ordered W0.5Mo0.5O3 (P4mm) | PBE | lowest optical-branch frequency at the BZ center (negative for an imaginary mode) -724.3 cm-1
LiC6 (P6/mmm) | PBEsol | lowest optical-branch frequency at the BZ center (negative for an imaginary mode) 235.7 cm-1
Sn2C3Si3 (P3m1) | SevenNet-l3i5 (machine-learned potential) (remark: doubtful: it relaxed to a cell whose proportions differ from the given one's by over 8%) | lowest optical-branch frequency at the BZ center (negative for an imaginary mode) 72.50 cm-1
ScZnAlO4 (R3m), +2% biaxial strain in the (0001) plane, other dimensions held | PBEsol | lowest optical-branch frequency at the BZ center (negative for an imaginary mode) 109.1 cm-1
GeSSe, free-standing 2D crystal, -1.2% uniaxial strain in its plane, at right angles to a shortest lattice vector | CHGNet 0.3.0 (machine-learned potential) | lowest optical-branch frequency at the BZ center (negative for an imaginary mode) 94.27 cm-1
AlGa2As3 (Imm2) | PBEsol | lowest optical-branch frequency at the BZ center (negative for an imaginary mode) 74.01 cm-1
Ru3Ta (Pm-3m), +1.5% uniaxial strain along [110] | PBEsol | lowest optical-branch frequency at the BZ center (negative for an imaginary mode) 121.5 cm-1
TiNbAlC (P-6m2), +2% uniaxial strain along [0001] | PBEsol | lowest optical-branch frequency at the BZ center (negative for an imaginary mode) 85.33 cm-1
ordered W0.5Mo0.5Se2 (P-6m2), +2.4% biaxial strain in the (0001) plane, other dimensions held | LDA | lowest optical-branch frequency at the BZ center (negative for an imaginary mode) 25.02 cm-1
Zn3SeTe2 (Cmc21) | SevenNet-l3i5 (machine-learned potential) | lowest optical-branch frequency at the BZ center (negative for an imaginary mode) 35.60 cm-1
PbCuKN2 (P-4m2) | PBE | lowest optical-branch frequency at the BZ center (negative for an imaginary mode) -163.1 cm-1
Ni2Na (Fd-3m) | PET-OMat-S (machine-learned potential) | lowest optical-branch frequency at the BZ center (negative for an imaginary mode) 136.5 cm-1
GaTlP2 (R3m), on the lattice of TlInP2 | MACE-MPA-0 (machine-learned potential) | lowest optical-branch frequency at the BZ center (negative for an imaginary mode) 59.03 cm-1
BC2As (Pmm2), -1% biaxial strain in the (100) plane | PET-MAD-S 1.6 (machine-learned potential) | lowest optical-branch frequency at the BZ center (negative for an imaginary mode) 362.5 cm-1
cubic perovskite KNiF3 (Pm-3m), +0.75% biaxial strain in the (001) plane | r²SCAN (remark: not the ground state) | lowest optical-branch frequency at the BZ center (negative for an imaginary mode) 129.4 cm-1
RbCsO (F-43m), -0.5% biaxial strain in the (001) plane | PBEsol | lowest optical-branch frequency at the BZ center (negative for an imaginary mode) 98.92 cm-1 | one-third of the trace of the high-frequency dielectric tensor 4.073
alpha-alane (AlH3), -1% uniaxial strain along [0001] | LDA | lowest optical-branch frequency at the BZ center (negative for an imaginary mode) 274.5 cm-1
hexagonal-diamond Ge, +0.8% uniaxial strain along [11-20] | Tersoff (force field) | lowest optical-branch frequency at the BZ center (negative for an imaginary mode) 109.9 cm-1
PbSi2C3 (Imm2), +2.4% uniaxial strain along [010] | PET-MAD-S 1.6+D3(BJ) (machine-learned potential) | lowest optical-branch frequency at the BZ center (negative for an imaginary mode) 157.1 cm-1
ZnNaHCl2 (Pmmm) | SevenNet-0 (machine-learned potential) | lowest optical-branch frequency at the BZ center (negative for an imaginary mode) -109.4 cm-1
GeSi7C8 (Pm), on the lattice of SnSi7C8 | PBEsol | lowest optical-branch frequency at the BZ center (negative for an imaginary mode) 158.5 cm-1 | one-third of the trace of the high-frequency dielectric tensor 7.445 | static refractive index n(0) averaged over directions 2.729
cubic KBH4 (F-43m), +2% uniaxial strain along [110], other dimensions held | PBE | lowest optical-branch frequency at the BZ center (negative for an imaginary mode) 148.6 cm-1 | one-third of the trace of the high-frequency dielectric tensor 2.274 | static refractive index n(0) averaged over directions 1.508 [expt.: unstrained KBH4 (cubic, F-43m): refractive index = 1.494 (at 589 nm)]
NiPtFe2 (P2/m) | MACE-MPA-0 (machine-learned potential) | lowest optical-branch frequency at the BZ center (negative for an imaginary mode) 77.34 cm-1
ZB InP, -4.5% biaxial strain in the (001) plane | PBEsol | lowest optical-branch frequency at the BZ center (negative for an imaginary mode) 304.3 cm-1